Relaxed structures from a DFT study of Pt on Ga's site in GaAlSb2 (P-4m2)

They can include metastable forms and reference structures, such as a clean host or a free molecule. Learned potentials proposed many of the starting structures, and made any amorphous part.

A periodic cell (Al12Ga11PtSb24, charge -2, net moment 1 μB), relaxed in HSE06:
48
Lattice="-4.3383 -8.6766 -6.1288 4.3383 -8.6766 6.1288 -8.6766 4.3383 6.1288" pbc="T T T"
Al -6.475 -6.483 -3.068
Al -2.189 -10.865 -3.047
Al -2.19 -6.466 -3.046
Sb -2.159 -13.052 -1.534
Sb -6.517 -8.661 -1.527
Sb -2.153 -8.665 -1.544
Sb -6.478 -4.315 -1.519
Sb -2.128 -4.292 -1.515
Ga -8.678 -8.672 0.024
Ga -4.327 -8.664 -0.017
Ga -0.01 -8.67 0.008
Ga -8.683 -4.316 -0.045
Ga -4.307 -4.306 0.001
Ga -0.031 -13.136 0.062
Ga 0.009 -4.214 0.067
Sb 0.014 -15.339 1.549
Sb 0.001 -10.877 1.498
Sb -4.333 -10.839 1.501
Sb -8.687 -6.483 1.531
Sb -4.349 -6.493 1.524
Sb -0.01 -6.471 1.504
Sb -8.688 -2.164 1.537
Sb -4.326 -2.144 1.535
Sb 0.016 -2.014 1.552
Al -6.477 -10.89 3.077
Al -2.163 -10.838 3.053
Al 2.141 -10.798 3.075
Al 2.133 -6.562 3.076
Al -6.524 -6.516 3.079
Al -2.175 -6.51 3.063
Al -2.134 -2.167 3.071
Al -6.507 -2.137 3.07
Sb -6.524 -13.006 4.633
Sb -6.552 -8.699 4.608
Sb -2.207 -8.677 4.602
Sb 2.211 -8.68 4.624
Sb -6.506 -4.326 4.602
Sb -2.188 -4.345 4.608
Sb -6.514 0.034 4.614
Ga -4.377 -8.671 6.136
Ga 0.024 -8.684 6.056
Ga 0.007 -4.359 6.124
Ga -4.344 -4.348 6.163
Sb 0.022 -6.536 7.637
Sb -4.335 -6.518 7.693
Sb -4.343 -2.169 7.684
Al -2.122 -6.452 9.206
Pt -4.332 -4.34 12.197

A periodic cell (Al12Ga11PtSb24, charge -3), relaxed in HSE06:
48
Lattice="-4.3383 -8.6766 -6.1288 4.3383 -8.6766 6.1288 -8.6766 4.3383 6.1288" pbc="T T T"
Al -2.206 -10.896 -3.065
Al -6.426 -6.464 -3.091
Al -2.21 -6.44 -3.047
Sb -6.493 -8.664 -1.562
Sb -2.147 -8.671 -1.575
Sb -2.14 -13.054 -1.516
Sb -6.47 -4.314 -1.512
Sb -2.101 -4.296 -1.492
Ga -8.689 -4.313 -0.05
Ga -8.65 -8.678 0.008
Ga -4.311 -8.671 -0.032
Ga -0.011 -8.676 -0.006
Pt -12.969 -4.345 0.006
Ga -4.292 -4.302 0.002
Ga -0.026 -13.072 0.106
Ga 0.027 -4.293 0.113
Sb 0.04 -15.272 1.504
Sb -4.33 -10.838 1.501
Sb 0.002 -10.837 1.516
Sb -8.679 -6.488 1.527
Sb -4.336 -6.502 1.519
Sb 0.003 -6.526 1.531
Sb -4.302 -2.14 1.536
Sb 0.032 -2.093 1.505
Sb -8.686 -2.171 1.551
Al -6.469 -10.893 3.099
Al -2.165 -10.831 3.063
Al 2.145 -10.791 3.102
Al 2.15 -6.585 3.106
Al -6.513 -6.522 3.074
Al -2.172 -6.524 3.076
Al -2.09 -2.193 3.051
Al -6.488 -2.139 3.064
Sb -6.545 -13.011 4.645
Sb -6.551 -8.689 4.619
Sb -2.202 -8.681 4.621
Sb 2.296 -8.694 4.65
Sb -2.182 -4.353 4.617
Sb -6.493 -4.33 4.599
Sb -6.505 0.017 4.622
Ga 0.072 -8.684 6.037
Ga 0.018 -4.371 6.131
Ga -4.376 -8.675 6.15
Ga -4.336 -4.356 6.177
Sb 0.04 -6.548 7.646
Sb -4.328 -6.524 7.708
Sb -4.33 -2.167 7.689
Al -2.105 -6.454 9.224

A periodic cell (Al12Ga11PtSb24, charge +3), relaxed in HSE06:
48
Lattice="-4.3383 -8.6766 -6.1288 4.3383 -8.6766 6.1288 -8.6766 4.3383 6.1288" pbc="T T T"
Pt -4.325 -8.696 -6.006
Al -6.55 -6.539 -3.069
Sb -2.22 -4.375 -1.558
Sb -2.19 -13.007 -1.508
Sb -6.479 -8.703 -1.542
Sb -2.188 -8.71 -1.527
Sb -6.546 -4.354 -1.534
Ga -4.361 -12.994 0.005
Ga -4.342 -8.691 0.009
Ga -4.37 -4.369 -0.008
Ga -8.701 -4.372 0.052
Sb 0.001 -2.27 1.439
Sb -0.046 -15.139 1.458
Sb -8.66 -6.557 1.523
Sb -4.325 -6.523 1.517
Sb -8.676 -2.169 1.517
Sb -4.336 -2.196 1.512
Sb -4.354 -10.86 1.56
Sb 0.015 -10.815 1.584
Sb 0.02 -6.551 1.561
Al -10.836 -6.512 3.018
Al -6.482 -6.51 3.042
Al -10.852 -2.235 3.01
Al -6.504 -2.213 3.033
Al -2.179 -2.172 3.028
Al -2.177 -10.863 3.069
Al -6.55 -10.824 3.063
Al -2.165 -6.51 3.053
Sb -6.468 -8.67 4.597
Sb -2.12 -8.681 4.585
Sb -6.502 -4.355 4.585
Sb -2.148 -4.341 4.574
Sb -6.49 -0.043 4.572
Sb -6.623 -13.033 4.662
Sb 2.286 -8.659 4.69
Ga -8.653 -8.582 6.05
Ga -8.684 -0.129 6.011
Ga -4.292 -8.692 6.111
Ga -8.665 -4.351 6.081
Ga -4.329 -4.331 6.083
Ga -4.323 -0.016 6.088
Ga 0.009 -8.675 6.198
Sb -4.336 -6.498 7.609
Sb -4.324 -2.182 7.623
Sb -0.036 -6.467 7.681
Al -2.236 -6.557 9.186
Al -6.444 -6.54 9.188
Al -6.448 -2.125 9.176

A periodic cell (Al12Ga11PtSb24, charge -1, net moment 2 μB), relaxed in HSE06:
48
Lattice="-4.3383 -8.6766 -6.1288 4.3383 -8.6766 6.1288 -8.6766 4.3383 6.1288" pbc="T T T"
Al -6.481 -6.517 -3.116
Al -2.198 -6.509 -3.106
Sb -2.189 -13.018 -1.551
Sb -2.17 -8.68 -1.56
Sb -6.438 -4.347 -1.564
Sb -2.131 -4.334 -1.558
Sb -6.509 -8.675 -1.549
Ga -0.042 -13.051 0.012
Ga -8.659 -8.691 0.024
Ga -4.334 -8.681 -0.02
Ga -0.011 -8.676 -0.012
Ga -8.575 -4.339 -0.015
Ga -4.29 -4.329 -0.022
Sb 0 -15.288 1.447
Sb 0.011 -2.075 1.437
Sb -4.35 -10.846 1.519
Sb -0.003 -10.85 1.521
Sb -8.654 -6.506 1.531
Sb -4.34 -6.505 1.505
Sb 0.005 -6.504 1.525
Sb -8.664 -2.175 1.533
Sb -4.338 -2.169 1.517
Al -10.872 -6.509 3.018
Al -2.132 -2.156 3.018
Al -6.489 -10.888 3.119
Al -2.177 -10.84 3.056
Al 2.149 -10.799 3.099
Al 2.152 -6.555 3.103
Al -6.496 -6.517 3.078
Al -2.178 -6.505 3.055
Al -6.495 -2.166 3.073
Sb -6.54 -8.684 4.616
Sb -2.251 -8.671 4.595
Sb -6.499 -4.339 4.607
Sb -2.184 -4.326 4.578
Sb -6.487 0.002 4.609
Sb -6.436 -13.013 4.708
Sb 2.105 -8.68 4.697
Ga -0.089 -8.678 6.109
Ga -0.015 -4.342 6.119
Ga -8.661 0.03 6.136
Ga -4.387 -8.664 6.164
Ga -4.332 -4.341 6.153
Sb -0.019 -6.51 7.649
Sb -4.335 -6.497 7.706
Sb -4.333 -2.183 7.7
Al -2.148 -6.462 9.249
Pt -4.338 -4.338 12.114

A periodic cell (Al12Ga11PtSb24, net moment 3 μB), relaxed in HSE06:
48
Lattice="-4.3383 -8.6766 -6.1288 4.3383 -8.6766 6.1288 -8.6766 4.3383 6.1288" pbc="T T T"
Pt -4.33 -8.68 -6.078
Al -6.505 -6.502 -3.075
Al -2.184 -6.503 -3.085
Sb -6.501 -8.681 -1.55
Sb -2.17 -8.68 -1.551
Sb -2.177 -13.023 -1.532
Sb -6.513 -4.332 -1.533
Sb -2.172 -4.335 -1.538
Ga -0.005 -12.999 -0.007
Ga -4.335 -8.674 -0.012
Ga -8.695 -4.336 -0.001
Ga -4.34 -4.336 -0.003
Sb -0.01 -15.184 1.499
Sb -4.344 -10.843 1.522
Sb 0.005 -10.836 1.542
Sb -8.674 -6.509 1.523
Sb -4.335 -6.51 1.519
Sb 0.006 -6.521 1.533
Sb -8.678 -2.169 1.529
Sb -4.336 -2.165 1.519
Sb 0.001 -2.18 1.498
Al -10.854 -6.517 3.044
Al -2.162 -2.176 3.047
Al -6.509 -10.849 3.073
Al -2.175 -10.846 3.059
Al -6.503 -6.507 3.057
Al -2.169 -6.508 3.059
Al -6.503 -2.17 3.054
Sb -6.566 -13.014 4.632
Sb -6.507 -8.673 4.595
Sb -2.169 -8.679 4.588
Sb 2.236 -8.676 4.642
Sb -6.505 -4.338 4.588
Sb -2.172 -4.341 4.591
Sb -6.504 -0.003 4.589
Ga -4.335 -8.679 6.129
Ga 0.014 -8.676 6.12
Ga -8.678 -4.343 6.111
Ga -4.339 -4.335 6.131
Ga -0.007 -4.34 6.129
Ga -8.674 -0.018 6.115
Ga -4.332 0.001 6.12
Sb -4.336 -6.506 7.652
Sb -0.005 -6.506 7.659
Sb -4.33 -2.167 7.655
Al -6.494 -6.499 9.199
Al -2.177 -6.501 9.199
Al -6.495 -2.177 9.196

A periodic cell (Al12Ga11PtSb24, charge +2, net moment 1 μB), relaxed in DD-RSH-CAM:
48
Lattice="-4.3383 -8.6766 -6.1288 4.3383 -8.6766 6.1288 -8.6766 4.3383 6.1288" pbc="T T T"
Pt -4.332 -8.682 -6.109
Al -6.531 -6.541 -3.107
Sb -6.491 -8.688 -1.552
Sb -6.477 -4.356 -1.57
Sb -2.184 -4.36 -1.587
Sb -2.211 -12.993 -1.54
Sb -2.194 -8.691 -1.544
Ga -8.65 -8.693 0.001
Ga -4.348 -8.684 0.003
Ga -8.602 -4.364 0.026
Ga -4.325 -4.356 -0.024
Sb -0.029 -15.191 1.433
Sb 0.005 -2.191 1.421
Sb -8.641 -6.535 1.54
Sb -4.33 -6.51 1.516
Sb -8.653 -2.17 1.528
Sb -4.342 -2.185 1.507
Sb -4.368 -10.849 1.568
Sb 0.004 -10.815 1.58
Sb 0.017 -6.526 1.562
Al -10.845 -6.487 2.999
Al -10.854 -2.22 2.99
Al -2.166 -2.146 3.005
Al -6.535 -10.847 3.118
Al -2.187 -10.841 3.069
Al -6.476 -6.505 3.064
Al -2.174 -6.493 3.052
Al -6.49 -2.197 3.054
Sb -6.49 -8.664 4.611
Sb -2.191 -8.662 4.587
Sb -6.496 -4.346 4.598
Sb -2.164 -4.316 4.56
Sb -6.469 -0.027 4.583
Sb -6.52 -13.017 4.739
Sb 2.184 -8.652 4.745
Ga -8.668 -0.074 6.026
Ga -8.689 -8.604 6.057
Ga -8.678 -4.337 6.086
Ga -4.323 -4.322 6.115
Ga -0.034 -4.307 6.131
Ga -4.335 -8.665 6.153
Ga -0.072 -8.663 6.175
Sb -4.334 -6.478 7.672
Sb -0.052 -6.463 7.683
Sb -4.326 -2.183 7.679
Al -6.476 -6.484 9.22
Al -2.213 -6.504 9.243
Al -6.477 -2.157 9.214

A periodic cell (Al12Ga11PtSb24, charge +1), relaxed in DD-RSH-CAM:
48
Lattice="-4.3383 -8.6766 -6.1288 4.3383 -8.6766 6.1288 -8.6766 4.3383 6.1288" pbc="T T T"
Al -6.515 -6.558 -3.146
Sb -2.228 -12.991 -1.566
Sb -6.506 -8.686 -1.555
Sb -2.191 -8.691 -1.552
Sb -6.393 -4.368 -1.614
Sb -2.148 -4.363 -1.611
Ga -0.045 -12.985 -0.061
Ga -8.642 -8.705 0.038
Ga -4.351 -8.689 -0.006
Ga -8.47 -4.367 0.008
Ga -4.278 -4.352 -0.038
Sb -0.024 -15.284 1.383
Sb 0.01 -2.096 1.374
Sb -8.624 -6.525 1.547
Sb -4.334 -6.51 1.506
Sb -8.636 -2.184 1.534
Sb -4.349 -2.184 1.501
Sb -4.377 -10.851 1.561
Sb 0 -10.831 1.568
Sb 0.017 -6.511 1.555
Al -10.857 -6.476 2.976
Al -2.182 -6.492 3.047
Al -10.864 -2.229 2.967
Al -2.15 -2.13 2.979
Al -2.193 -10.834 3.061
Al 2.175 -10.785 3.121
Al -6.47 -6.51 3.081
Al 2.175 -6.538 3.12
Al -6.481 -2.19 3.075
Al -6.513 -10.884 3.164
Sb -2.173 -4.305 4.545
Sb -6.515 -8.67 4.625
Sb -2.28 -8.656 4.585
Sb -6.49 -4.345 4.613
Sb -6.449 -0.017 4.599
Sb -6.39 -13.014 4.825
Sb 2.055 -8.659 4.812
Ga -8.653 -0.029 6.043
Ga -8.683 -4.338 6.095
Ga -4.315 -4.322 6.138
Ga -0.041 -4.312 6.123
Ga -4.384 -8.653 6.192
Ga -0.187 -8.663 6.161
Sb -4.33 -6.466 7.72
Sb -0.069 -6.47 7.678
Sb -4.324 -2.197 7.727
Al -2.19 -6.46 9.293
Pt -4.335 -4.342 12.09

A periodic cell (Al12Ga11PtSb24, net moment 1 μB), relaxed in DD-RSH-CAM with forces of up to 0.12 eV/Å left:
48
Lattice="-4.3383 -8.6766 -6.1288 4.3383 -8.6766 6.1288 -8.6766 4.3383 6.1288" pbc="T T T"
Al -6.497 -6.527 -3.085
Sb -6.477 -4.338 -1.553
Sb -2.158 -4.289 -1.554
Sb -2.188 -13.04 -1.538
Sb -6.511 -8.667 -1.517
Sb -2.158 -8.669 -1.504
Ga -0.022 -13.114 -0.009
Ga -8.67 -8.673 0.034
Ga -4.342 -8.669 0.015
Ga -8.651 -4.337 -0.016
Ga -4.317 -4.318 -0.007
Sb 0.05 -15.335 1.549
Sb -0.009 -10.883 1.515
Sb -8.644 -6.494 1.547
Sb -4.34 -6.489 1.529
Sb -0.022 -6.441 1.497
Sb -8.646 -2.164 1.538
Sb -4.318 -2.142 1.521
Sb -4.364 -10.848 1.551
Sb 0.095 -2.01 1.554
Al 2.15 -10.795 3.05
Al 2.127 -6.508 3.033
Al -2.129 -2.122 3.036
Al -6.524 -10.884 3.115
Al -2.176 -10.839 3.057
Al -10.792 -6.498 3.103
Al -6.492 -6.501 3.084
Al -2.173 -6.488 3.056
Al -10.808 -2.17 3.083
Al -6.48 -2.153 3.069
Sb -6.525 -8.685 4.606
Sb -2.216 -8.663 4.586
Sb 2.131 -8.634 4.594
Sb -6.496 -4.324 4.603
Sb -2.165 -4.311 4.569
Sb -6.489 0.022 4.602
Sb -6.567 -13.011 4.741
Ga -4.363 -8.664 6.146
Ga -0.041 -8.658 6.095
Pt 4.23 -8.678 6.079
Ga -8.668 -4.325 6.133
Ga -4.323 -4.323 6.133
Ga -0.013 -4.328 6.132
Ga -8.667 0.122 6.11
Sb -4.332 -6.487 7.683
Sb -0.017 -6.495 7.668
Sb -4.342 -2.175 7.689
Al -2.172 -6.458 9.236

A periodic cell (Al12Ga11PtSb24, charge -1), relaxed in DD-RSH-CAM:
48
Lattice="-4.3383 -8.6766 -6.1288 4.3383 -8.6766 6.1288 -8.6766 4.3383 6.1288" pbc="T T T"
Al -2.148 -10.831 -3.027
Al -6.526 -6.497 -3.039
Al -2.162 -6.488 -3.044
Sb -2.173 -13.047 -1.553
Sb -6.533 -8.658 -1.498
Sb -2.148 -8.656 -1.512
Sb -6.473 -4.307 -1.528
Sb -2.147 -4.28 -1.54
Ga -8.678 -4.321 -0.051
Ga -0.027 -13.183 0.017
Ga -8.693 -8.669 0.047
Ga -4.334 -8.658 -0.002
Ga 0.008 -8.659 0.017
Ga -4.311 -4.307 0.006
Ga 0.01 -4.149 0.019
Sb 0.012 -10.905 1.5
Sb -4.335 -10.84 1.512
Sb -8.676 -6.474 1.539
Sb -4.353 -6.489 1.535
Sb -0.013 -6.42 1.495
Sb -8.678 -2.162 1.53
Sb -4.334 -2.137 1.537
Sb -0.015 -15.388 1.61
Sb 0.029 -1.94 1.602
Al -2.159 -10.839 3.042
Al -6.483 -10.9 3.07
Al 2.159 -10.784 3.059
Al -6.522 -6.51 3.085
Al -2.174 -6.496 3.054
Al 2.13 -6.544 3.052
Al -6.511 -2.136 3.072
Al -2.16 -2.135 3.082
Sb -6.535 -13.017 4.643
Sb -6.54 -8.71 4.593
Sb -2.202 -8.671 4.582
Sb 2.202 -8.655 4.629
Sb -6.503 -4.321 4.598
Sb -2.177 -4.334 4.59
Sb -6.504 0.048 4.6
Ga -4.368 -8.669 6.125
Ga 0.008 -8.684 6.054
Ga -4.336 -4.338 6.145
Ga 0.004 -4.348 6.122
Sb 0.012 -6.531 7.631
Sb -4.326 -6.51 7.683
Sb -4.343 -2.176 7.69
Al -2.125 -6.45 9.188
Pt -4.343 -4.322 12.208

A periodic cell (Al12Ga11PtSb24, charge -2, net moment 1 μB), relaxed in DD-RSH-CAM:
48
Lattice="-4.3383 -8.6766 -6.1288 4.3383 -8.6766 6.1288 -8.6766 4.3383 6.1288" pbc="T T T"
Al -6.473 -6.482 -3.069
Al -2.192 -10.865 -3.048
Al -2.192 -6.465 -3.046
Sb -2.151 -8.665 -1.551
Sb -2.159 -13.053 -1.542
Sb -6.518 -8.661 -1.534
Sb -6.478 -4.314 -1.523
Sb -2.127 -4.29 -1.522
Ga -8.678 -8.673 0.025
Ga -4.326 -8.663 -0.019
Ga -0.009 -8.671 0.009
Ga -8.686 -4.315 -0.047
Ga -4.305 -4.306 0.001
Ga -0.033 -13.144 0.062
Ga 0.009 -4.207 0.068
Sb 0.001 -10.882 1.501
Sb -4.334 -10.837 1.506
Sb -8.69 -6.482 1.536
Sb -4.35 -6.494 1.53
Sb -0.01 -6.467 1.507
Sb -8.689 -2.165 1.544
Sb -4.325 -2.142 1.541
Sb 0.014 -15.348 1.552
Sb 0.016 -2.004 1.555
Al -6.477 -10.893 3.079
Al -2.163 -10.838 3.052
Al 2.139 -10.795 3.076
Al 2.131 -6.566 3.076
Al -6.526 -6.516 3.079
Al -2.175 -6.51 3.063
Al -2.133 -2.167 3.07
Al -6.507 -2.137 3.07
Sb -6.534 -13.007 4.633
Sb -6.554 -8.7 4.601
Sb -2.207 -8.677 4.598
Sb 2.222 -8.681 4.624
Sb -6.506 -4.325 4.596
Sb -2.189 -4.345 4.602
Sb -6.514 0.036 4.608
Ga -4.378 -8.671 6.136
Ga 0.029 -8.685 6.052
Ga 0.007 -4.359 6.124
Ga -4.344 -4.349 6.164
Sb 0.023 -6.538 7.642
Sb -4.335 -6.519 7.701
Sb -4.343 -2.169 7.693
Al -2.121 -6.449 9.207
Pt -4.33 -4.339 12.202

A periodic cell (Al12Ga11PtSb24, charge -3), relaxed in DD-RSH-CAM:
48
Lattice="-4.3383 -8.6766 -6.1288 4.3383 -8.6766 6.1288 -8.6766 4.3383 6.1288" pbc="T T T"
Al -2.21 -10.897 -3.065
Al -6.423 -6.462 -3.093
Al -2.214 -6.437 -3.046
Sb -6.492 -8.663 -1.57
Sb -2.146 -8.67 -1.585
Sb -2.14 -13.057 -1.522
Sb -6.472 -4.313 -1.516
Sb -2.097 -4.293 -1.497
Ga -8.692 -4.312 -0.05
Ga -8.649 -8.678 0.007
Ga -4.31 -8.671 -0.035
Ga -0.01 -8.676 -0.008
Pt -12.965 -4.346 0.004
Ga -4.29 -4.302 0.002
Ga -0.028 -13.079 0.109
Ga 0.029 -4.289 0.116
Sb 0.042 -15.284 1.505
Sb -4.331 -10.836 1.506
Sb 0.002 -10.839 1.52
Sb -8.683 -6.487 1.532
Sb -4.337 -6.502 1.524
Sb 0.003 -6.525 1.537
Sb -4.301 -2.138 1.541
Sb 0.032 -2.082 1.506
Sb -8.689 -2.172 1.559
Al -2.087 -2.193 3.049
Al -6.469 -10.895 3.1
Al -2.166 -10.832 3.063
Al 2.143 -10.787 3.102
Al 2.149 -6.59 3.108
Al -6.515 -6.523 3.073
Al -2.172 -6.524 3.076
Al -6.488 -2.137 3.064
Sb -6.551 -13.011 4.643
Sb -6.555 -8.69 4.613
Sb -2.201 -8.681 4.618
Sb -2.183 -4.352 4.611
Sb -6.491 -4.329 4.592
Sb -6.505 0.02 4.617
Sb 2.308 -8.695 4.651
Ga 0.077 -8.685 6.034
Ga 0.018 -4.371 6.131
Ga -4.378 -8.676 6.151
Ga -4.336 -4.357 6.179
Sb 0.042 -6.55 7.651
Sb -4.328 -6.526 7.717
Sb -4.331 -2.166 7.697
Al -2.104 -6.451 9.224

A periodic cell (Al12Ga11PtSb24, charge +3), relaxed in DD-RSH-CAM:
48
Lattice="-4.3383 -8.6766 -6.1288 4.3383 -8.6766 6.1288 -8.6766 4.3383 6.1288" pbc="T T T"
Pt -4.326 -8.695 -6.005
Al -6.547 -6.539 -3.073
Sb -6.478 -8.704 -1.55
Sb -2.222 -4.377 -1.568
Sb -2.189 -13.005 -1.514
Sb -2.188 -8.711 -1.536
Sb -6.551 -4.356 -1.538
Ga -4.36 -12.994 0.006
Ga -4.34 -8.693 0.009
Ga -8.712 -4.372 0.049
Ga -4.371 -4.368 -0.01
Sb 0.003 -2.263 1.438
Sb -0.049 -15.147 1.457
Sb -8.661 -6.557 1.53
Sb -4.324 -6.522 1.523
Sb -8.677 -2.169 1.523
Sb -4.336 -2.194 1.516
Sb -4.357 -10.86 1.57
Sb 0.018 -10.816 1.595
Sb 0.023 -6.548 1.57
Al -10.841 -6.513 3.014
Al -6.482 -6.511 3.042
Al -10.859 -2.237 3.005
Al -6.504 -2.213 3.032
Al -2.173 -2.17 3.021
Al -2.177 -10.865 3.069
Al -6.552 -10.83 3.07
Al -2.163 -6.51 3.053
Sb -6.466 -8.671 4.592
Sb -2.114 -8.682 4.579
Sb -6.503 -4.355 4.579
Sb -2.147 -4.338 4.566
Sb -6.49 -0.042 4.565
Sb -6.639 -13.034 4.662
Sb 2.302 -8.658 4.689
Ga -8.685 -0.125 6.011
Ga -4.288 -8.692 6.111
Ga -8.651 -8.586 6.053
Ga -8.666 -4.351 6.083
Ga -4.328 -4.33 6.082
Ga -4.322 -0.016 6.087
Ga 0.021 -8.673 6.194
Sb -4.337 -6.498 7.615
Sb -4.324 -2.182 7.63
Sb -0.039 -6.467 7.689
Al -2.239 -6.552 9.191
Al -6.442 -6.535 9.195
Al -6.447 -2.129 9.182

A periodic cell (Al12Ga11PtSb24, charge -1, net moment 2 μB), relaxed in DD-RSH-CAM:
48
Lattice="-4.3383 -8.6766 -6.1288 4.3383 -8.6766 6.1288 -8.6766 4.3383 6.1288" pbc="T T T"
Al -6.478 -6.518 -3.119
Al -2.202 -6.509 -3.108
Sb -2.19 -13.018 -1.559
Sb -6.509 -8.675 -1.556
Sb -2.169 -8.68 -1.567
Sb -6.435 -4.348 -1.572
Sb -2.128 -4.334 -1.566
Ga -0.044 -13.055 0.013
Ga -8.658 -8.693 0.025
Ga -4.334 -8.681 -0.021
Ga -0.011 -8.677 -0.012
Ga -8.573 -4.339 -0.016
Ga -4.287 -4.33 -0.023
Sb 0 -15.299 1.445
Sb 0.011 -2.064 1.436
Sb -0.002 -10.852 1.527
Sb -4.353 -10.846 1.525
Sb -8.657 -6.505 1.537
Sb -4.341 -6.505 1.511
Sb 0.006 -6.502 1.53
Sb -8.665 -2.176 1.54
Sb -4.336 -2.168 1.522
Al -10.877 -6.509 3.016
Al -2.128 -2.155 3.014
Al -6.49 -10.892 3.123
Al -2.177 -10.84 3.055
Al 2.149 -10.795 3.103
Al 2.152 -6.559 3.106
Al -6.497 -6.517 3.077
Al -2.178 -6.505 3.055
Al -6.495 -2.165 3.073
Sb -6.542 -8.685 4.61
Sb -2.253 -8.671 4.589
Sb -6.499 -4.338 4.601
Sb -2.183 -4.324 4.571
Sb -6.486 0.004 4.603
Sb -6.441 -13.013 4.711
Sb 2.112 -8.68 4.7
Ga -0.09 -8.678 6.108
Ga -0.015 -4.342 6.119
Ga -8.66 0.034 6.136
Ga -4.389 -8.663 6.165
Ga -4.331 -4.341 6.154
Sb -4.335 -6.496 7.714
Sb -0.02 -6.51 7.656
Sb -4.333 -2.184 7.708
Al -2.148 -6.458 9.252
Pt -4.336 -4.338 12.114

A periodic cell (Al12Ga11PtSb24, net moment 3 μB), relaxed in DD-RSH-CAM:
48
Lattice="-4.3383 -8.6766 -6.1288 4.3383 -8.6766 6.1288 -8.6766 4.3383 6.1288" pbc="T T T"
Pt -4.329 -8.676 -6.084
Al -6.503 -6.506 -3.082
Al -2.182 -6.506 -3.084
Sb -6.501 -8.676 -1.553
Sb -2.173 -8.681 -1.554
Sb -2.174 -13.017 -1.539
Sb -6.521 -4.339 -1.538
Sb -2.172 -4.335 -1.543
Ga -4.336 -8.678 -0.009
Ga -8.705 -4.339 -0.004
Ga -4.342 -4.335 -0.008
Sb -0.003 -15.201 1.5
Sb -4.345 -10.848 1.533
Sb 0.008 -10.84 1.541
Sb -8.676 -6.511 1.527
Sb -4.335 -6.507 1.52
Sb 0.014 -6.517 1.542
Sb -8.68 -2.167 1.528
Sb -4.334 -2.166 1.523
Sb -0.003 -2.161 1.49
Al -10.862 -6.512 3.04
Al -2.158 -2.17 3.046
Al -6.516 -10.854 3.077
Al -2.172 -10.848 3.063
Al -6.503 -6.508 3.058
Al -2.167 -6.509 3.06
Al -6.505 -2.171 3.053
Sb -6.579 -13.011 4.636
Sb -6.508 -8.676 4.589
Sb -2.159 -8.678 4.59
Sb 2.254 -8.681 4.646
Sb -6.505 -4.338 4.585
Sb -2.172 -4.339 4.584
Sb -6.506 -0.003 4.583
Ga -8.68 -8.674 6.12
Ga -4.335 -8.676 6.125
Ga 0.029 -8.673 6.121
Ga -8.68 -4.339 6.112
Ga -4.338 -4.338 6.129
Ga -0.006 -4.338 6.128
Ga -8.676 -0.01 6.113
Ga -4.333 0 6.119
Sb -4.337 -6.508 7.66
Sb -0.011 -6.503 7.664
Sb -4.336 -2.168 7.657
Al -6.494 -6.497 9.204
Al -2.182 -6.494 9.207
Al -6.489 -2.182 9.208
